Simulation summary

According to hybrid DFT (HSE06), 8H-carborundum [P6$_{3}$mc] has a calculated band gap of 2.66 eV. When it is measured, the band gap is 2.86 eV (8H, indirect, exciton gap).